We ran LAK on MnScBiFeO6 in R3 and found that its DOS near EF (about ±0.4 eV) is 0.253 states/eV per atom, its spin polarization P close to the Fermi level is -9.28 % and its highest spin magnetic moment among all atomic sites is 3.685 μB.
We ran vdW-DF2 on a neutral lanthanum interstitial (La_{i}) in La8Ge5Sb in I-4 (28-atom host supercell) and found that its DOS near EF (about ±0.4 eV) is 0.733 states/eV per atom.
When Pt3Ag4 in R3 is calculated with HSE06, the DOS near EF (about ±0.4 eV) is 0.412 states/eV per atom.
When a neutral H interstitial in TaPt2 in Immm (27-atom cell) is calculated with AM05, the DOS near EF (about ±0.4 eV) is 0.494 states/eV per atom.